Simulation summary

compound  method  remark  thermochemical reaction threshold ΔE(0 K) [eV]
gas-phase dissociative electron attachment e⁻ + ZnEtCl → ZnCl⁻ + C2H5  r²SCAN-D4//ωB97X-D3(BJ)  not checked against measurements  0.68
gas-phase dissociative ionization e⁻ + Hf(NMe2)3(OH) → Hf(NMe2)3⁺ + OH + 2 e⁻  B2GP-PLYP-D3(BJ)//ωB97X-D3(BJ)  not checked against measurements  10.99
gas-phase dissociative ionization e⁻ + GeMe3(CF3) → GeMe3⁺ + CF3 + 2 e⁻  r²SCAN-D4//ωB97X-D3(BJ)  not checked against measurements  9.66
gas-phase ion-pair formation e⁻ + TaCl4(OiPr) → TaCl4⁻ + OiPr⁺ (rearranged) + e⁻  ωB97M-V//ωB97X-D3(BJ)  not checked against measurements; a ground state's spin is unsure  7.76